Relaxed structures from a DFT study of these cases:
- an N vacancy with added 2 H near the interface of Al2O3 on GaN(0001)
- an N vacancy near the interface of Al2O3 on GaN(0001)

They can include metastable forms and reference structures, such as a clean host or a free molecule. Learned potentials proposed many of the starting structures, and made any amorphous part.

A periodic cell (Al52Ga75H6N74O79, charge -1), relaxed in HSE06:
286
Lattice="11.4785 0 0 -0.4415 11.47 0 -0.3313 -0.3754 23.6772" pbc="T T T"
N 7.877 5.496 0.045
N 0.802 10.084 0.038
N 8.755 2.456 0.121
N 2.536 4.002 0.063
N 10.966 4.783 0.125
N 6.552 0.168 0.235
N 0.339 1.687 0.191
N 4.763 6.268 0.164
N 6.973 8.553 0.155
N 3.917 9.361 0.183
N 1.694 7.062 0.251
N 10.054 7.827 0.295
N 9.165 10.888 0.279
Ga 5.17 1.48 0.67
Ga 2.165 2.188 0.688
Ga 7.367 3.738 0.682
Ga 4.326 4.467 0.736
Ga 2.555 10.622 0.743
Ga 10.488 3.013 0.791
Ga 1.238 5.24 0.8
Ga 9.593 5.997 0.821
Ga 6.569 6.748 0.779
Ga 3.491 7.57 0.821
Ga 0.352 8.352 0.842
Ga 5.677 9.825 0.833
Ga 10.974 11.336 0.802
Ga 8.312 0.729 0.859
Ga 8.696 9.082 0.891
N 2.12 2.184 2.646
N 5.197 1.438 2.654
N 10.516 2.983 2.737
N 7.411 3.728 2.673
N 4.335 4.488 2.684
N 1.248 5.256 2.731
N 6.548 6.782 2.735
N 2.55 10.611 2.7
N 10.959 11.371 2.738
N 8.299 0.69 2.781
N 9.636 6.003 2.771
N 3.449 7.556 2.751
N 0.361 8.324 2.771
N 8.733 9.086 2.811
N 5.657 9.849 2.765
Ga 3.442 0.928 3.332
Ga 5.654 3.211 3.33
Ga 2.576 3.96 3.326
Ga 6.516 0.182 3.371
Ga 0.362 1.696 3.361
Ga 8.739 2.485 3.382
Ga 10.986 4.753 3.442
Ga 7.859 5.493 3.378
Ga 4.774 6.266 3.358
Ga 1.684 7.03 3.406
Ga 10.067 7.795 3.407
Ga 6.966 8.563 3.415
Ga 3.876 9.347 3.378
Ga 0.803 10.108 3.403
Ga 9.187 10.88 3.409
N 2.608 3.926 5.236
N 6.522 0.172 5.316
N 3.44 0.909 5.281
N 0.344 1.692 5.31
N 8.745 2.466 5.33
N 5.668 3.208 5.283
N 7.865 5.508 5.327
N 4.766 6.282 5.307
N 1.672 7.038 5.336
N 3.871 9.344 5.325
N 0.783 10.108 5.338
N 11.017 4.758 5.403
N 10.062 7.796 5.353
N 6.969 8.581 5.354
N 9.183 10.873 5.352
Ga 5.189 1.44 5.944
Ga 2.118 2.183 5.941
Ga 4.333 4.479 5.916
Ga 11.39 -0.08 5.996
Ga 8.288 0.677 5.97
Ga 10.515 2.977 5.995
Ga 7.412 3.729 5.969
Ga 9.642 6.001 5.998
Ga 6.533 6.785 5.96
Ga 3.425 7.553 5.957
Ga 0.35 8.316 5.984
Ga 8.748 9.082 5.991
Ga 5.633 9.862 5.966
Ga 2.545 10.618 5.972
Ga 1.389 5.22 6.14
N -0.108 -0.061 7.947
N 8.251 0.643 7.923
N 5.164 1.443 7.891
N 2.095 2.149 7.887
N 10.415 2.93 7.936
N 7.378 3.731 7.921
N 4.324 4.496 7.856
N 9.545 6.007 7.943
N 6.497 6.82 7.902
N 3.383 7.574 7.909
N 0.303 8.4 7.925
N 8.743 9.084 7.938
N 5.607 9.874 7.912
N 2.522 10.623 7.919
Ga 2.453 4.036 8.36
Ga 5.598 3.224 8.518
Ga 4.719 6.286 8.486
Ga 6.954 8.615 8.525
Ga 3.839 9.358 8.544
Ga 6.476 0.192 8.568
Ga 3.409 0.931 8.562
Ga 0.321 1.723 8.6
Ga 8.677 2.422 8.551
Ga 7.782 5.529 8.57
H 0.451 5.987 8.605
Ga 1.606 7.122 8.584
Ga 10.057 7.774 8.591
Ga 0.761 10.134 8.603
Ga 9.176 10.879 8.581
H 0.815 4.114 8.839
Ga 10.747 4.699 8.752
N 2.584 4.025 10.441
N 4.748 6.339 10.412
N 6.437 0.264 10.526
N 3.367 0.937 10.525
N 8.697 2.446 10.496
N 5.596 3.254 10.456
N 7.758 5.545 10.541
N 6.957 8.685 10.46
N 3.824 9.386 10.484
N 9.188 10.896 10.533
N 0.303 1.653 10.607
N 1.68 7.051 10.593
N 10.035 7.758 10.552
N 0.771 10.034 10.573
N 10.752 4.747 10.723
Ga 1.163 5.214 10.971
Ga 2.087 2.261 11.107
Ga 7.359 3.723 11.057
Ga 4.331 4.575 11.052
Ga 6.465 6.89 11.076
Ga 3.459 7.599 11.096
Ga 8.748 9.12 11.093
Ga 5.592 9.935 11.079
Ga 8.239 0.669 11.184
Ga 5.085 1.539 11.188
Ga 10.427 2.909 11.193
Ga 2.506 10.624 11.195
Ga 9.464 6.045 11.328
Ga 0.309 8.244 11.252
Ga -0.532 11.286 11.288
H 8.275 0.609 12.725
O 1.115 5.007 12.834
O 6.547 7.426 12.842
O 7.303 3.356 12.886
O 4.774 4.806 12.911
O 3.87 7.533 12.899
O 9.05 8.973 12.931
O 5.282 10.031 12.894
O 4.671 2.006 12.997
O 1.849 2.427 12.965
O 10.407 2.956 13.136
O -0.27 10.701 13.095
O 2.526 10.82 13.081
O 8.97 6.164 13.178
O 0.195 7.838 13.162
Al 8.101 7.701 13.672
Al 5.608 3.349 13.758
Al 0.572 3.534 13.755
Al 5.264 8.422 13.812
Al 8.724 2.917 13.911
Al 4.035 6.091 13.91
Al 0.838 6.363 13.916
Al 4.109 10.929 13.983
Al 10.552 9.19 14.072
Al 1.115 11.093 14.292
Al 2.981 2.35 14.356
O 8.673 1.343 14.768
O -0.289 5.279 14.848
O 2.43 6.204 14.75
Al 9.336 5.772 14.932
O 6.954 8.645 14.867
O 5.574 0.484 15.001
O 4.151 3.609 14.998
O 4.238 9.448 14.997
O 5.068 6.886 15.075
O 9.621 7.658 15.127
O 3.132 0.709 15.16
O 0.466 0.751 15.199
O 6.67 2.988 15.232
O 8.957 4.06 15.184
O 0.7 9.58 15.229
O 9.45 10.273 15.221
O 1.448 3.095 15.282
Al 10.184 0.526 15.363
Al 7.049 1.185 15.592
O 7.516 5.97 15.708
Al 7.975 9.656 15.936
Al 6.488 7.35 16.133
Al 7.457 4.241 16.297
Al 4.533 0.855 16.493
Al 2.446 6.513 16.488
Al 0.697 2.018 16.599
Al -0.134 5.148 16.639
O 7.267 11.102 16.559
Al 4.332 3.962 16.724
Al 4.08 9.182 16.683
O 10.374 1.536 16.794
O 0.754 6.617 16.87
O 2.622 8.223 16.854
Al 0.957 9.002 16.876
O 9.739 5.854 16.975
Al 9.591 7.634 17.039
O 7.955 8.311 17.101
O 6.173 1.448 17.208
O 3.832 2.363 17.29
O 5.912 4.513 17.38
O 3.214 5.222 17.409
O 5.332 8.074 17.368
O 10.743 8.916 17.449
O 0.119 3.632 17.475
O 4.002 10.776 17.475
O 8.52 3.834 17.771
Al 9.551 2.459 18.008
Al 7.156 0.361 18.072
O 1.529 1.411 18.119
O 1.542 9.833 18.456
O 8.519 1.176 18.733
Al 9.068 5.369 18.703
Al 3.311 2.319 18.975
O 9.688 7.225 19.02
Al 5.074 7.688 19.077
Al 10.285 9.328 19.128
Al 1.548 -0.027 19.181
Al 5.895 4.637 19.203
O 5.925 10.802 19.26
O -0.619 11.044 19.305
Al 0.333 3.49 19.35
O 2.161 3.682 19.37
O 10.722 4.973 19.428
Al 2.933 5.332 19.374
O 4.652 6.017 19.414
O 3.75 8.825 19.43
O 8.699 10.136 19.389
Al 4.107 10.661 19.369
O 10.573 2.226 19.463
O 1.671 6.649 19.456
O 3.398 0.598 19.6
Al 1.943 8.455 19.648
Al 9.879 0.524 19.683
O 4.823 3.268 19.682
O 7.541 5.203 19.709
Al -0.202 6.675 19.822
O 6.502 8.105 19.947
Al 7.127 9.691 19.875
O 0.114 8.507 20.087
O 1.591 -0.291 21.128
O 6.752 2.1 21.345
O 0.542 3.634 21.295
O 3.056 5.146 21.301
O 3.987 10.624 21.324
O 9.337 0.644 21.412
O 3.411 2.281 21.544
O 5.814 4.778 21.532
O 2.046 8.649 21.468
Al 5.253 2.941 21.562
O 8.974 3.86 21.586
O 10.78 6.314 21.557
O 7.251 9.761 21.643
Al 3.167 0.453 21.675
Al 7.611 5.131 21.66
O 8.025 6.922 21.73
O 4.837 7.645 21.739
O 10.035 9.261 21.748
Al 2.244 3.645 21.848
Al 0.487 9.592 21.772
Al 8.357 2.142 21.918
Al 10.619 4.516 21.925
Al 6.639 8.072 21.899
Al 4.488 5.899 21.986
Al 3.67 9.005 22.008
Al 8.776 10.482 22.138
Al 9.633 7.524 22.15
H 6.261 -0.243 22.894
H -0.032 1.294 22.85
H 1.359 6.717 22.911
N 3.103 0.505 23.643
N 5.275 2.861 23.641

A periodic cell (Al52Ga75H6N74O79, charge -1), relaxed in HSE06:
286
Lattice="11.4785 0 0 -0.4415 11.47 0 -0.3313 -0.3754 23.6772" pbc="T T T"
N 7.874 5.495 0.039
N 0.801 10.077 0.043
N 8.753 2.45 0.112
N 2.536 3.997 0.068
N 10.964 4.779 0.12
N 6.553 0.165 0.234
N 0.341 1.675 0.184
N 4.758 6.268 0.161
N 6.975 8.552 0.152
N 3.915 9.358 0.189
N 1.693 7.057 0.251
N 10.059 7.827 0.296
N 9.165 10.882 0.283
Ga 5.171 1.476 0.669
Ga 2.165 2.18 0.686
Ga 7.37 3.734 0.675
Ga 4.327 4.466 0.734
Ga 2.554 10.619 0.747
Ga 10.489 3.003 0.775
Ga 1.235 5.238 0.799
Ga 9.591 5.997 0.811
Ga 6.566 6.747 0.773
Ga 3.486 7.566 0.829
Ga 5.679 9.822 0.833
Ga 10.976 11.328 0.808
Ga 8.313 0.726 0.859
Ga 0.357 8.345 0.853
Ga 8.697 9.077 0.893
N 2.123 2.173 2.64
N 5.199 1.433 2.651
N 10.519 2.965 2.719
N 7.417 3.723 2.666
N 4.339 4.487 2.68
N 1.245 5.245 2.729
N 6.545 6.784 2.727
N 2.551 10.608 2.704
N 10.968 11.359 2.746
N 8.304 0.687 2.781
N 9.629 6.008 2.756
N 3.439 7.551 2.762
N 0.374 8.308 2.786
N 8.738 9.083 2.812
N 5.661 9.847 2.764
Ga 3.445 0.924 3.337
Ga 5.659 3.208 3.321
Ga 2.578 3.95 3.314
Ga 6.521 0.18 3.37
Ga 0.369 1.689 3.36
Ga 8.747 2.482 3.379
Ga 10.967 4.742 3.404
Ga 7.854 5.494 3.364
Ga 4.775 6.268 3.355
Ga 1.684 7.002 3.443
Ga 10.075 7.793 3.409
Ga 6.97 8.562 3.415
Ga 3.878 9.345 3.378
Ga 0.811 10.094 3.418
Ga 9.193 10.876 3.41
N 2.617 3.906 5.217
N 6.535 0.177 5.314
N 3.447 0.907 5.289
N 0.358 1.684 5.314
N 8.761 2.466 5.332
N 5.68 3.206 5.27
N 10.961 4.741 5.341
N 7.854 5.515 5.31
N 4.768 6.291 5.299
N 3.879 9.349 5.319
N 1.672 6.967 5.395
N 10.079 7.801 5.356
N 6.981 8.584 5.353
N 0.797 10.082 5.359
N 9.197 10.874 5.354
Ga 5.199 1.444 5.941
Ga 4.342 4.484 5.888
Ga -0.072 -0.091 5.998
Ga 8.303 0.681 5.966
Ga 2.131 2.182 5.953
Ga 10.531 2.973 5.99
Ga 7.422 3.734 5.954
Ga 9.625 6.011 5.97
Ga 6.53 6.792 5.958
Ga 3.429 7.559 5.967
Ga 0.376 8.278 6.015
Ga 8.761 9.084 5.991
Ga 5.645 9.867 5.962
Ga 2.559 10.617 5.983
Ga 1.298 5.09 6.135
N 4.371 4.514 7.818
N 8.305 0.689 7.919
N 5.184 1.458 7.888
N 2.108 2.188 7.911
N 7.416 3.745 7.905
N 9.514 6.055 7.912
N 6.501 6.84 7.899
N 3.459 7.683 7.897
N 8.773 9.102 7.94
N 5.662 9.919 7.907
N 2.54 10.656 7.931
N -0.079 -0.066 7.953
N 10.517 2.994 7.959
N 0.362 8.344 7.969
Ga 2.502 4.093 8.321
Ga 8.736 2.471 8.547
Ga 5.628 3.245 8.493
Ga 4.711 6.319 8.477
Ga 6.978 8.627 8.517
Ga 3.896 9.425 8.545
Ga 6.524 0.23 8.556
Ga 3.426 0.962 8.581
Ga 0.361 1.709 8.62
Ga 10.794 4.803 8.632
Ga 7.781 5.549 8.556
H 0.49 5.895 8.638
Ga 10.077 7.787 8.6
Ga 0.792 10.126 8.617
Ga 9.197 10.894 8.583
Ga 1.735 7.202 8.745
H 2.396 5.73 8.77
N 5.598 3.282 10.427
N 2.528 3.997 10.427
N 4.746 6.351 10.412
N 6.475 0.278 10.509
N 3.383 0.958 10.54
N 8.712 2.476 10.485
N 7.78 5.556 10.526
N 6.974 8.686 10.454
N 3.852 9.419 10.494
N 9.202 10.905 10.534
N 0.318 1.659 10.624
N 10.813 4.748 10.62
N 10.057 7.773 10.564
N 0.788 10.062 10.588
N 1.683 7.132 10.731
Ga 7.358 3.743 11.048
Ga 4.302 4.577 11.019
Ga 1.192 5.266 10.976
Ga 6.479 6.888 11.068
Ga 3.492 7.636 11.129
Ga 8.757 9.127 11.095
Ga 5.629 9.952 11.067
Ga 8.266 0.696 11.172
Ga 5.125 1.552 11.166
Ga 2.096 2.262 11.163
Ga 10.446 2.94 11.161
Ga 2.528 10.651 11.209
Ga -0.083 -0.165 11.295
Ga 9.5 6.039 11.29
Ga 0.303 8.301 11.32
H 8.313 0.661 12.713
O 1.073 5.041 12.83
O 6.582 7.407 12.838
O 7.296 3.395 12.879
O 4.718 4.784 12.898
O 3.906 7.542 12.918
O 9.062 8.989 12.934
O 5.344 10.014 12.89
O 4.783 1.95 12.952
O 1.832 2.474 13.028
O 10.378 2.994 13.105
O -0.253 10.72 13.098
O 2.556 10.854 13.108
O 9.011 6.155 13.155
O 0.184 7.883 13.226
Al 5.582 3.331 13.734
Al 8.136 7.693 13.667
Al 0.504 3.593 13.772
Al 5.305 8.397 13.815
Al 8.703 2.917 13.889
Al 4.025 6.085 13.914
Al 0.82 6.385 13.932
Al 4.167 10.895 13.939
Al 10.557 9.226 14.082
Al 1.122 11.16 14.31
Al 2.837 2.419 14.507
O 8.632 1.346 14.761
O -0.309 5.259 14.835
O 2.417 6.215 14.753
Al 9.322 5.754 14.925
O 6.961 8.627 14.867
O 5.509 0.482 15.019
O 4.11 3.606 15.007
O 4.258 9.431 14.984
O 5.08 6.857 15.074
O 9.613 7.642 15.126
O 0.4 0.808 15.162
O 3.019 0.779 15.238
O 6.634 2.991 15.227
O 8.954 4.035 15.186
O 9.436 10.266 15.229
O 1.345 3.162 15.348
O 0.705 9.665 15.257
Al 10.132 0.524 15.362
Al 7.001 1.187 15.588
O 7.518 5.951 15.693
Al 7.961 9.645 15.947
Al 6.492 7.329 16.133
Al 7.451 4.227 16.297
Al 4.478 0.853 16.502
Al 2.416 6.497 16.502
O 7.239 11.097 16.549
Al 0.624 1.983 16.624
Al -0.165 5.071 16.628
Al 4.341 3.966 16.733
Al 4.063 9.164 16.668
O 10.322 1.455 16.836
O 2.577 8.224 16.843
O 0.75 6.489 16.917
Al 0.971 9.111 16.897
O 9.727 5.833 16.973
Al 9.604 7.617 17.032
O 7.96 8.293 17.102
O 6.139 1.441 17.207
O 3.814 2.378 17.308
O 5.917 4.516 17.387
O 3.233 5.228 17.417
O 5.319 8.061 17.358
O 10.765 8.898 17.448
O -0.01 3.562 17.507
O 3.967 10.76 17.463
O 8.504 3.821 17.778
Al 9.557 2.459 18.026
Al 7.14 0.365 18.068
O 1.484 1.393 18.116
O 1.55 9.858 18.482
O 8.493 1.179 18.749
Al 9.064 5.358 18.701
Al 3.326 2.336 19.003
O 9.696 7.223 19.013
Al 5.068 7.685 19.073
Al 10.271 9.304 19.129
Al 1.525 -0.014 19.206
Al 5.897 4.644 19.212
O 5.903 10.795 19.247
O -0.635 11.021 19.321
Al 0.312 3.466 19.376
O 2.141 3.681 19.353
O 10.71 4.96 19.45
Al 2.928 5.329 19.372
O 4.65 6.016 19.426
O 3.739 8.816 19.422
O 8.682 10.122 19.368
Al 4.084 10.654 19.356
O 10.554 2.201 19.502
O 1.674 6.648 19.469
O 3.388 0.606 19.598
Al 9.856 0.502 19.68
O 4.822 3.276 19.689
O 7.542 5.207 19.712
Al 1.938 8.451 19.656
Al -0.197 6.665 19.816
O 6.494 8.103 19.944
Al 7.11 9.693 19.871
O 0.114 8.501 20.087
O 1.581 -0.283 21.138
O 6.746 2.099 21.343
O 0.541 3.625 21.303
O 3.053 5.135 21.299
O 3.976 10.62 21.316
O 9.32 0.627 21.413
O 3.406 2.282 21.538
O 5.814 4.78 21.533
O 2.042 8.654 21.473
Al 5.253 2.944 21.571
O 8.97 3.857 21.586
O 10.784 6.314 21.557
O 7.244 9.76 21.639
Al 3.165 0.452 21.676
Al 7.611 5.131 21.662
O 8.026 6.923 21.729
O 4.833 7.647 21.741
O 10.03 9.26 21.744
Al 0.48 9.592 21.775
Al 8.354 2.135 21.908
Al 2.24 3.643 21.859
Al 10.614 4.516 21.918
Al 6.637 8.07 21.895
Al 4.483 5.9 21.981
Al 3.666 9.005 22.014
Al 8.769 10.474 22.144
Al 9.636 7.523 22.15
H -0.026 1.274 22.843
H 6.264 -0.245 22.893
H 1.357 6.717 22.911
N 3.105 0.501 23.641
N 5.273 2.858 23.639

A periodic cell (Al52Ga75H6N74O79, net moment 1 μB), relaxed in HSE06:
286
Lattice="11.4785 0 0 -0.4415 11.47 0 -0.3313 -0.3754 23.6772" pbc="T T T"
N 7.861 5.496 0.033
N 0.795 10.084 0.038
N 8.741 2.451 0.105
N 2.529 3.999 0.067
N 10.953 4.782 0.116
N 6.544 0.167 0.233
N 0.335 1.678 0.176
N 4.752 6.268 0.153
N 1.685 7.061 0.248
N 6.966 8.554 0.15
N 3.908 9.362 0.184
N 10.047 7.833 0.287
N 9.159 10.886 0.281
Ga 5.163 1.478 0.664
Ga 2.158 2.18 0.674
Ga 7.36 3.734 0.664
Ga 4.323 4.468 0.721
Ga 2.547 10.621 0.74
Ga 10.478 3 0.754
Ga 1.226 5.239 0.783
Ga 9.575 6.004 0.789
Ga 6.557 6.75 0.763
Ga 3.483 7.57 0.809
Ga 0.344 8.354 0.832
Ga 5.67 9.824 0.827
Ga 10.969 11.332 0.799
Ga 8.303 0.727 0.85
Ga 8.688 9.082 0.883
N 2.116 2.176 2.637
N 5.189 1.435 2.654
N 10.507 2.959 2.704
N 7.408 3.725 2.663
N 4.335 4.489 2.674
N 1.233 5.251 2.728
N 9.609 6.019 2.737
N 6.534 6.788 2.723
N 3.438 7.558 2.747
N 2.543 10.612 2.706
N 10.96 11.368 2.743
N 8.293 0.688 2.777
N 0.358 8.323 2.769
N 8.729 9.089 2.807
N 5.651 9.85 2.762
Ga 3.438 0.926 3.335
Ga 5.653 3.208 3.315
Ga 2.58 3.947 3.28
Ga 10.93 4.741 3.344
Ga 4.767 6.27 3.343
Ga 6.512 0.181 3.364
Ga 0.362 1.694 3.354
Ga 8.735 2.48 3.367
Ga 7.84 5.497 3.351
Ga 1.677 7.035 3.379
Ga 10.062 7.8 3.392
Ga 6.962 8.566 3.404
Ga 3.872 9.35 3.371
Ga 0.8 10.104 3.408
Ga 9.185 10.881 3.4
N 2.606 3.927 5.204
N 6.525 0.175 5.314
N 3.432 0.921 5.297
N 0.359 1.697 5.318
N 8.753 2.467 5.326
N 5.665 3.211 5.273
N 10.92 4.741 5.296
N 7.843 5.516 5.303
N 4.759 6.289 5.296
N 1.664 7.005 5.344
N 10.07 7.804 5.345
N 6.973 8.586 5.347
N 3.866 9.344 5.323
N 9.194 10.88 5.348
N 0.788 10.088 5.354
Ga 1.252 5.168 5.803
Ga 5.194 1.442 5.94
Ga 7.416 3.735 5.946
Ga 4.339 4.489 5.888
Ga 6.525 6.796 5.947
Ga -0.077 -0.084 5.995
Ga 8.295 0.68 5.96
Ga 2.125 2.202 5.963
Ga 10.518 2.97 5.982
Ga 9.602 6.024 5.96
Ga 3.428 7.553 5.955
Ga 0.354 8.296 6.008
Ga 8.752 9.091 5.979
Ga 5.636 9.864 5.957
Ga 2.549 10.621 5.977
H 1.522 4.761 7.36
N 4.387 4.516 7.831
N 8.299 0.68 7.914
N 5.18 1.453 7.889
N 2.117 2.241 7.934
N 7.427 3.743 7.899
N 9.506 6.063 7.906
N 6.505 6.84 7.891
N 3.416 7.596 7.902
N 8.77 9.107 7.93
N 5.635 9.894 7.904
N 2.532 10.644 7.927
N -0.066 -0.067 7.953
N 10.527 2.995 7.952
N 0.362 8.307 7.963
Ga 8.739 2.457 8.544
Ga 5.658 3.227 8.498
Ga 2.661 4.033 8.526
Ga 4.743 6.314 8.492
Ga 6.978 8.629 8.515
Ga 3.868 9.384 8.543
Ga 6.516 0.209 8.552
Ga 3.425 0.949 8.582
Ga 0.365 1.707 8.633
Ga 7.775 5.548 8.56
H 0.592 5.734 8.578
Ga 10.066 7.796 8.595
Ga 0.79 10.097 8.617
Ga 9.202 10.894 8.58
Ga 10.724 4.793 8.66
Ga 1.709 7.084 8.706
N 5.617 3.271 10.426
N 4.766 6.339 10.419
N 6.983 8.682 10.449
N 6.48 0.263 10.5
N 3.39 0.943 10.538
N 8.726 2.464 10.48
N 2.576 3.995 10.496
N 7.789 5.548 10.526
N 3.85 9.394 10.485
N 9.213 10.899 10.529
N 0.335 1.655 10.632
N 10.817 4.743 10.624
N 10.062 7.762 10.555
N 0.794 10.039 10.584
N 1.695 7.079 10.677
Ga 1.193 5.241 11.002
Ga 7.378 3.731 11.055
Ga 4.363 4.576 11.075
Ga 6.497 6.89 11.077
Ga 3.495 7.614 11.123
Ga 8.766 9.123 11.097
Ga 5.628 9.939 11.065
Ga 8.271 0.682 11.17
Ga 5.139 1.536 11.165
Ga 2.112 2.231 11.204
Ga 10.453 2.925 11.176
Ga 2.532 10.631 11.21
Ga 9.501 6.039 11.306
Ga 0.317 8.272 11.299
Ga -0.516 11.288 11.298
H 8.311 0.644 12.71
O 1.079 5.032 12.841
O 6.589 7.411 12.84
O 4.795 1.946 12.938
O 7.307 3.382 12.877
O 4.753 4.786 12.924
O 3.904 7.529 12.911
O 9.074 8.979 12.929
O 5.335 10.01 12.882
O 1.832 2.468 13.048
O 10.382 2.991 13.108
O -0.247 10.718 13.097
O 2.556 10.848 13.099
O 9.012 6.15 13.157
O 0.202 7.867 13.203
Al 5.593 3.313 13.747
Al 8.142 7.694 13.677
Al 0.499 3.594 13.794
Al 5.306 8.398 13.818
Al 8.705 2.911 13.901
Al 4.033 6.085 13.927
Al 0.827 6.38 13.944
Al 4.164 10.899 13.941
Al 10.567 9.22 14.082
Al 1.127 11.152 14.314
Al 2.829 2.411 14.535
O 8.641 1.336 14.758
O -0.303 5.244 14.835
O 2.426 6.206 14.757
Al 9.324 5.75 14.931
O 6.966 8.631 14.865
O 5.518 0.483 15.014
O 4.116 3.591 15.007
O 4.258 9.432 14.981
O 5.086 6.869 15.074
O 9.623 7.637 15.119
O 0.409 0.797 15.176
O 3.029 0.76 15.229
O 6.649 2.984 15.226
O 8.96 4.032 15.191
O 0.704 9.646 15.246
O 9.441 10.26 15.225
Al 10.138 0.517 15.369
O 1.346 3.156 15.362
Al 7.011 1.178 15.591
O 7.521 5.951 15.688
Al 7.965 9.647 15.949
Al 6.499 7.333 16.137
Al 7.453 4.227 16.3
Al 4.489 0.847 16.502
Al 2.42 6.496 16.506
Al 0.62 1.982 16.639
Al -0.163 5.072 16.633
O 7.246 11.098 16.554
Al 4.34 3.96 16.735
Al 4.066 9.163 16.667
O 10.322 1.457 16.839
O 2.582 8.222 16.842
O 0.747 6.502 16.896
Al 0.97 9.099 16.893
O 9.728 5.832 16.97
Al 9.608 7.615 17.032
O 7.963 8.289 17.097
O 6.14 1.44 17.205
O 3.808 2.369 17.295
O 5.915 4.515 17.382
O 3.227 5.22 17.416
O 5.322 8.062 17.359
O 10.763 8.9 17.444
O -0.009 3.565 17.513
O 3.97 10.758 17.463
O 8.502 3.824 17.779
Al 9.552 2.461 18.03
Al 7.139 0.367 18.073
O 1.494 1.401 18.128
O 1.547 9.855 18.476
Al 9.059 5.36 18.702
O 8.49 1.183 18.753
Al 3.298 2.326 18.984
O 9.693 7.222 19.009
Al 5.065 7.685 19.073
Al 10.27 9.309 19.124
Al 1.526 -0.019 19.208
Al 5.887 4.642 19.208
O 5.902 10.796 19.249
O -0.636 11.025 19.314
Al 0.305 3.469 19.382
O 2.131 3.682 19.357
Al 2.923 5.326 19.373
O 4.643 6.018 19.426
O 3.737 8.817 19.425
O 8.681 10.124 19.368
Al 4.084 10.655 19.357
O 10.552 2.202 19.503
O 10.702 4.961 19.457
O 1.667 6.648 19.46
O 3.386 0.603 19.6
Al 9.854 0.503 19.679
O 4.803 3.277 19.677
O 7.533 5.209 19.708
Al 1.935 8.451 19.653
Al -0.201 6.668 19.817
O 6.491 8.104 19.943
Al 7.109 9.693 19.87
O 0.109 8.504 20.085
O 1.577 -0.283 21.136
O 6.734 2.097 21.336
O 0.533 3.624 21.307
O 3.043 5.138 21.299
O 3.974 10.622 21.318
O 9.316 0.63 21.411
O 3.4 2.282 21.542
O 5.804 4.775 21.525
O 2.036 8.652 21.471
Al 5.24 2.941 21.554
O 8.959 3.858 21.582
Al 7.601 5.131 21.65
O 10.779 6.319 21.557
O 7.24 9.76 21.639
Al 3.162 0.453 21.669
O 8.018 6.922 21.727
O 4.828 7.647 21.74
O 10.026 9.263 21.742
Al 0.475 9.592 21.767
Al 8.343 2.134 21.897
Al 2.234 3.643 21.852
Al 10.604 4.52 21.907
Al 6.63 8.071 21.89
Al 4.478 5.9 21.969
Al 3.661 9.006 22.006
Al 9.626 7.527 22.139
Al 8.764 10.477 22.139
H -0.027 1.272 22.835
H 6.252 -0.243 22.892
H 1.348 6.718 22.907
N 3.098 0.502 23.641
N 5.266 2.858 23.637
